[PBEsol+D3] NaAg3C2O6 (P-3m1): average volume per atom = 13 Å^3/atom
[DFT-r2SCAN] tungstic oxide (Pm-3m, No. 221), fluorine atom occupying an oxygen lattice site, 1 in 24: lattice parameter a = 3.813 Å, mean dopant-site bond length (CN = 2) = 2.002 Å, ΔV_atom/V_atom = 0.385 %
[DFT-PBE] ordered Hf0.5Zr0.5O2(110) slab (I41/a, No. 88), 5.4 Å film (remark: doubtful: it includes the strain energy of another functional's geometry): E_surf = 1.6 J/m2
[DFT (LDA)] Zn3Cd4BeTe8 (Pm, No. 6): lattice parameter a = 7.527 Å, b = 4.319 Å, unit-cell parameter c = 14.29 Å